{"formula": "monoclinic YSeO₃F", "sg": "P2₁/c", "case": "(001)-oriented surface, film thickness 10.6 Å", "xc": "HSE06", "mean distance to the nearest neighbour [Å]": 1.837, "distance between the film's outermost nuclei [Å]": 11.25, "shortest distance between two atoms [Å]": 1.665}
{"formula": "orthorhombic intermetallic Au₃Cu₁₃", "sg": "Amm2", "case": "neutral B in an interstitial position (Bᵢ), Au-rich case, periodic cell with 32 atoms", "xc": "SevenNet-0 (machine-learned potential)", "formation energy [eV]": 1.16}
{"formula": "tetragonal GaAl₄Sb₅ (gallium aluminum antimonide)", "sg": "I4̄m2", "case": "(100)-oriented surface, film thickness 6.5 Å", "xc": "HSE06", "surface energy [J/m²]": 0.64}
{"formula": "rhombohedral Y₈C₃NS₄", "sg": "R3̄m", "case": "Te at the S position (TeS) (site 2 of 2), 1 out of 8", "xc": "PBEsol", "substitution energy [eV]": 2.53}
{"formula": "Ni2AgCu5", "sg": "Pmm2", "xc": "EAM (force field)", "shear modulus (Hill average) [GPa]": 42.15, "Young's modulus (Hill average) [GPa]": 113.7, "Poisson's ratio (Hill average)": 0.348, "longitudinal speed of sound in a polycrystal [km/s]": 4.489, "transverse speed of sound in a polycrystal [km/s]": 2.165, "elastic Debye temperature [K]": 311.9}
{"formula": "Mg4NiCu2", "sg": "R-3m", "case": "(0001) surface, 21.0 Å film", "xc": "r²SCAN", "mean distance to the nearest neighbour [Å]": 2.601, "distance between the film's outermost nuclei [Å]": 19.31, "shortest distance between two atoms [Å]": 2.555}
{"formula": "B2 ZrCo", "case": "(110)-oriented surface, film thickness 11.1 Å", "xc": "r²SCAN", "remark": "not the ground state", "density of states within about 0.2 eV of the Fermi level [states/eV per atom]": 0.624, "spin polarisation near the Fermi level [%]": 19.52, "largest spin moment on one atom [μB]": 1.489}
{"formula": "Hf5Ru4Co", "sg": "P4/mmm", "case": "(101) surface, 6.3 Å film", "xc": "PBEsol", "surface energy [J/m²]": 2.85}